Computed values

Q: What does HSE06 give for O_As near the interface of Al2O3 on In0.5Ga0.5As(001) with As termination (7.3 Å into the In0.5Ga0.5As from interface 1, the upper As-terminated (001) face of In0.5Ga0.5As against Al2O3, at a site bonded to 2 Ga + 2 In) (remark: one site in one model; this method missed its lab check)?
A: The isotropic Ga-69 hyperfine coupling of the atom with the most spin (charge state 0) is 1452.8 MHz.

Q: What does DD-r2SCAN give for Sb on Ga's site in zinc-blende GaAs [F-43m] (net spin 0 μB at charge +2 and 1 μB at charge +1) (remark: such values missed their lab check)?
A: The emission width at 0 K (electron capture at charge +2) is 0.14 eV and the emission width at 0 K (hole capture at charge +1) is 0.14 eV.

Q: What does transition-state theory on r2SCAN+rVV10 give for the etch step (*Ge)(*GeH)2Ge• + CH3F(g) → (*Ge)(*GeH)2GeF + CH3(g) (the dangling bond taking F from CH3F) on Ge(110) with a monolayer of H (one on each outermost Ge atom) (1.36 nm² cell) (remark: this method missed its lab check on barriers; semilocal DFT tends to lower or remove radicals' barriers)?
A: The log10 of the rate of crossing the barrier in s⁻¹ (from the gas at 1 Torr, per free site, 25 °C) is -9.4, the log10 of the rate of crossing the barrier in s⁻¹ (from the gas at 1 Torr, per free site, 250 °C) is -3.7, the log10 of the rate of crossing the barrier in s⁻¹ (from the gas at 1 Torr, per free site, 600 °C) is -0.4, the log10 of the rate constant of crossing the barrier in s⁻¹ (from the adsorbed state, 25 °C) is -2.9 and the log10 of the rate constant of crossing the barrier in s⁻¹ (from the adsorbed state, 250 °C) is 3.6.

Task: estimate the RPBE result for C substituting for Si at the coincidence interface of C54 TiSi2(001) with Ru(0001) (one solute atom per 0.79 nm², matched at 1:3 surface cells, rotated by 29.9°, Ru strained by 2% and 1.4%, with a the shortest axis and c the longest) (remark: the same calculation in r2SCAN missed its lab check; an idealized interface, with no sites tried inside the Ru; may depend strongly on the coverage; the conductor would break within itself first).
Answer: Rice-Wang change in the work of separation per solute atom (negative if embrittling) (solute on the TiSi2 fracture surface) -1.69 eV

Q: What does r²SCAN give for an O atom (bonded to 3 Ga; 3.52 Å from the defect) at interstitial H (charge -1; as a hydroxyl; nearest metals Ga at 2.3 Å, Ga at 2.8 Å, Ga at 2.8 Å, Ga at 2.8 Å and Ga at 3.2 Å) in amorphous In-Ga oxide (In:Ga = 1:5) (remark: not checked against measurements; a learned potential made the glass; the structure isn't a minimum in HSE06; metals trap two of the electrons, and in HSE06 such forms are almost never as stable as charge +1; without the cell's charged background, about 0.2 eV higher per unit of positive charge; with the core hole its sign may differ)?
A: The initial-state O 1s binding-energy shift (relative to its element's mean in the defect-free film) is -0.36 eV and the initial-state O 1s binding-energy shift (relative to the same atom without the defect) is -0.39 eV.

Q: What does LAK on r2SCAN geometries give for an O atom (bonded to 3 Ga; 3.65 Å from the defect) at interstitial H (charge +1; as a hydroxyl; nearest metals Zn at 2.5 Å, Ga at 2.5 Å, Ga at 2.6 Å, Zn at 2.6 Å and Ga at 2.7 Å) in In-Ga-Zn oxide (amorphous, 1:4:1 metal atomic ratio) (remark: such values missed their lab check; a learned potential made the glass)?
A: The quadrupole coupling C_Q of ¹⁷O is 4.44 MHz.

Q: What does r2SCAN+rVV10 on r2SCAN geometries give for a single Ag impurity atom in glassy SiO2 with 1 OH group to 6 Si (charge +1, Fermi level at mid-gap, mean over cells' lowest sites) (remark: not checked against measurements; the glass is a bond-switching model)?
A: The solution energy (against bulk Ag) is 1.20 eV and the solution energy (against a free Ag atom) is -1.97 eV.

Q: What does LAK on r2SCAN geometries give for an O atom (bonded to 2 Ga and 2 Zn; 3.46 Å from the defect) at interstitial H (charge +1; as a hydroxyl; nearest metals Ga at 2.4 Å, Zn at 2.6 Å, Zn at 2.6 Å, Ga at 2.8 Å and Zn at 3.1 Å) in In-Ga-Zn oxide (amorphous, 1:3:6 metal atomic ratio) (remark: such values missed their lab check; a learned potential made the glass)?
A: The quadrupole coupling C_Q of ¹⁷O is 3.25 MHz.

Q: What does LDA give for Na+Al co-substituted rocksalt ZnO (cation-site fractions: 8.33% Na, 8.33% Al) (stress-free, one quasi-random Zn40Na4Al4O48 cell) (remark: the same calculation in HSE06 missed its lab check)?
A: The theoretical band gap (counting any defect levels) is 1.36 eV.

Q: What does optB88-vdW//rev-vdW-DF2 give for the reaction Zr(CH3O)(MeCp)* → Zr(CH3O)* + (MeCp)* on Al-terminated D023-ZrAl3(110) (remark: the same calculation in rev-vdW-DF2 missed its lab check; DFT didn't follow the whole path; the saddle is mainly another motion than the bond's breaking)?
A: The activation barrier from the adsorbed reactant is 1.88 eV.

Q: What does r2SCAN with semicore states give for a Ga atom (bonded to 4 O at 1.81 to 1.87 Å) in amorphous indium-gallium oxide (1:1 In:Ga) (defect-free, quenched sample 7) (remark: such values missed their lab check; a learned potential made the glass)?
A: The quadrupole coupling C_Q of ⁷¹Ga is 18.7 MHz.

Task: estimate the TASK result for Pt on Si's site near the interface of SiO2 on Si0.75Ge0.25(001) strained to Si (3.4 Å into the Si0.75Ge0.25 from interface 1) (remark: one site in one model; shallow levels aren't counted).
Answer: stable charge with the Fermi level at the VBM of Si0.75Ge0.25 0.00 e and stable charge with the Fermi level at the CBM of Si0.75Ge0.25 -1 e

Task: estimate the RPBE//rev-vdW-DF2 result for the reaction Zn(iPr-amd)(C2H5)* → Zn(iPr-amd)* + C2H5* on Cu(111) (iPr-amd: N,N'-diisopropylacetamidinate) (remark: this method puts whole depositions too far uphill).
Answer: reaction energy (each species adsorbed separately) -0.69 eV

Task: estimate the r2SCAN with semicore states result for an O atom (bonded to 2 In and 1 Zn at 1.82 to 2.07 Å) in In-Ga-Zn oxide (amorphous, 3:1:1 metal atomic ratio) (defect-free, quenched sample 6) (remark: such values missed their lab check; a learned potential made the glass).
Answer: quadrupole coupling C_Q of ¹⁷O 4.17 MHz

Q: What does DD-PBE0 on r2SCAN+rVV10 cells give for amorphous Al2O3 (remark: a learned potential made the glass)?
A: The theoretical gap with tail states is 7.41 eV.

Task: estimate the harmonic transition-state theory on r2SCAN+rVV10//rev-vdW-DF2 result for the dissociation of adsorbed IrF6 into adsorbed IrF5 and adsorbed F on the Si-terminated (011) surface of IrSi (b < a < c setting) precovered with 7.6 I per nm² (1.57 nm² cell) (remark: the same calculation in rev-vdW-DF2 missed its lab check on clean surfaces' barriers; the layer rearranges into a higher form than its reference, and a lower one may exist; may be too fast, as any rise to the separated fragments isn't counted).
Answer: log10 of the forward rate constant in s⁻¹ (200 °C) 10.2, log10 of the forward rate constant in s⁻¹ (300 °C) 10.6 and log10 of the forward rate constant in s⁻¹ (400 °C) 10.9

Q: What does LAK on r2SCAN geometries give for an O atom (bonded to 3 In; 2.00 Å from the defect) at interstitial H (charge -1; as a hydroxyl; nearest metals In at 2.6 Å, In at 2.7 Å, In at 2.9 Å, In at 3.2 Å and In at 3.2 Å) in amorphous In2O3 (remark: such values missed their lab check; a learned potential made the glass; metals trap two of the electrons, and in HSE06 such forms are almost never as stable as charge +1; includes a lasting rearrangement of the glass)?
A: The quadrupole coupling C_Q of ¹⁷O is 3.59 MHz.

Q: What does r2SCAN + T-matrix and Boltzmann transport give for a substitutional Co impurity at the Ga site in zinc-blende gallium antimonide (charge -1, 3 unpaired electrons, no free-carrier scattering) (remark: this method missed its lab check on dopants that give free carriers; the defect's scattering is probably a little low; leaves out scattering by the defect's spin or reorientation)?
A: The threshold defect concentration (lowering the lattice thermal conductivity at 300 K by 10%) is 4.3e+19 cm⁻³ and the threshold defect concentration (lowering the lattice thermal conductivity at 300 K by 50%) is 6.5e+20 cm⁻³.

Q: What does LDA give for a CuInP2S6-type monolayer of CuYP2S6 (in a form that is antipolar, with alternate rows of cells reversed, on the polar form's lattice) (remark: not checked against measurements)?
A: The energy relative to the polar form is -75.3 meV per 10-atom cell.

Q: What does RPBE//r2SCAN+rVV10 give for the reaction O-H* + ZnMe2 → O-ZnMe* + CH4 (first ligand exchange) on hydroxylated monoclinic HfO2(-111), with 2.3 terminal OH and 2.3 bridging OH per nm² (1.31 nm² cell) (remark: r2SCAN+rVV10 missed its lab check on barriers; the reference surface relaxed to a lower form)?
A: The activation barrier (from the adsorbed state) is 0.79 eV, the transition-state energy (relative to the separated reactants) is 1.13 eV, the reverse barrier (from the adsorbed products) is 1.51 eV and the overall barrier (largest rise from any state to a later one, desorption included) is 1.13 eV.

Task: estimate the DD-PBE0 on HSE06 geometries result for the Mg–As complex (Mg_C–As_C) in carbon (C) [Fd-3m] (charge 0, spin 1/2, about C3v symmetry, nucleus: C with 3 C at 1.48 to 1.57 Å and 1 Mg at 1.82 Å, 2.48 Å from the atom with the most spin, mean of 3 alike).
Answer: isotropic ¹³C hyperfine coupling a 46.4 MHz, axial ¹³C hyperfine coupling b (A∥ = a + 2b) 16.8 MHz and net spin on the atom (in its Voronoi cell) 0.135 electrons

Q: What does ωB97M-V/SMD//B3LYP-D4 with no outer waters give for [Ge(C2H4O2)(OH)4]²⁻ dissolved in water (octahedral, singlet, ligand bound by 2 alcohol O; ligand, in any protonation state: ethylene glycol)?
A: The HOMO energy is -8.872 eV, the LUMO energy (may be a diffuse state) is 0.976 eV, the continuum solvation energy is -923.3 kJ/mol and the dipole moment (about the center of mass) is 4.91 D.

Q: What does HSE06 give for the vacancy–Be complex (V_Ga–Be_Ga) in alpha-gallium nitride (charge -2, spin 1, about C1 symmetry, nucleus: Ga with 4 N at 1.92 to 1.99 Å, 3.74 Å from the atom with the most spin) (remark: the isotropic part lacks core polarization)?
A: The isotropic ⁶⁹Ga hyperfine coupling a is -48.7 MHz and the axial ⁶⁹Ga hyperfine coupling b (A∥ = a + 2b) is 0.41 MHz.

Q: What does RPBE//rev-vdW-DF2 give for the reaction Ir(EtCp)(CO)2* + O* → Ir(EtCp)(CO)* + CO2* on Ir(111) precovered with 7.4 O per nm² (1.61 nm² cell) (remark: the clean surface's cell may differ in width; the clean surface's value is doubtful; it binds differently on the clean surface)?
A: The energy of the transition state less that on the clean surface, both relative to the gas is 4.18 eV.

Q: What does LAK on r2SCAN geometries give for an O atom (bonded to 4 Zn at 1.95 to 2.12 Å) in amorphous indium-zinc oxide (1:2 In:Zn) (defect-free, quenched sample 7) (remark: such values missed their lab check; a learned potential made the glass)?
A: The quadrupole coupling C_Q of ¹⁷O is 4.26 MHz.

Task: estimate the r2SCAN+rVV10 result for structurally rearranged OH-functionalized amorphous Ta2O5 that has adsorbed 6.3 HCl molecules per square nanometer (1.27 nm² cell) (remark: a rebuilt layer, which a real surface needn't reach; one patch of a glass that a learned potential made; the starting surface has a lower form).
Answer: mean Bader charge (added H bonded to 1 O) 0.64 e and mean H-O bond length (added H bonded to 1 O) 0.999 Å

Q: What does PBEsol give for the band of the rock of CH3 bonded to C (mixed with the twist of CH2 bonded to C and two Ru; the 4th highest in wavenumber of 4 such; one mode per cell) at the reacting site after the step ZnEt2 → ZnEt* + Et* on Ru(0001)-(2×2)-O (hcp hollow, 1/4 ML) (1.0 nm² cell) (remark: such values missed their lab check in r2SCAN+rVV10; the product may have lower forms)?
A: The harmonic wavenumber is 824 cm-1.

Q: What does HSE06 give for O_i near the o-HfO2(100)/a-SiO2 interface (5.6 Å into the orthorhombic HfO2 from interface 2, bonded to 3 Hf + 1 O at charge 0, bonded to 3 Hf at charge -2) (remark: one site in one model; a metastable level; this method missed its lab check)?
A: The transition level above valence band of amorphous SiO2 (-1/-2) is 2.22 eV and the transition level below conduction band of amorphous SiO2 (-1/-2) is 5.25 eV.

Task: estimate the rev-vdW-DF2 result for EtCp adsorbed on Ni/Si-terminated NiSi(111) precovered with 1.9 (EtCp) per nm² (1.54 nm² cell) (remark: this method missed its lab check on clean surfaces).
Answer: formation energy (against CH4(g) and H2(g)) 5.34 eV

Task: estimate the HSE06 result for N on O's site next to Si on Hf's site in HfZrO4 [Pc] (polar orthorhombic phase, Hf and Zr in alternate (001) planes, charge +2, spin 1/2, on the O site with 2 Hf and 2 Zr at a mean 2.19 Å, about C1 symmetry, nucleus: Hf with 7 O at 2.09 to 2.24 Å, 3.5 Å from the atom with the most spin) (remark: the isotropic part lacks core polarization).
Answer: isotropic ¹⁷⁷Hf hyperfine coupling a -4.73 MHz and axial ¹⁷⁷Hf hyperfine coupling b (A∥ = a + 2b) -0.34 MHz

Q: What does ωB97M-V//r2SCAN+rVV10 give for the reaction Zr* + 4 F* + 3 HNMe2(g) → Zr vacancy + ZrF(NMe2)3(g) + 3 HF(g) at a top Zr atom (originally bonded to 6 F) on beta-ZrF4 (-111) (1.80 nm² cell) (remark: r2SCAN+rVV10 missed its lab check on which materials etch)?
A: The overall reaction energy per atom removed is 6.32 eV.

Q: What does LAK on r2SCAN geometries give for an O atom (bonded to 2 Ga and 2 Zn at 1.87 to 2.21 Å) in amorphous gallium-zinc oxide (1:5 Ga:Zn) (defect-free, quenched sample 6) (remark: such values missed their lab check; a learned potential made the glass)?
A: The quadrupole coupling C_Q of ¹⁷O is -1.82 MHz.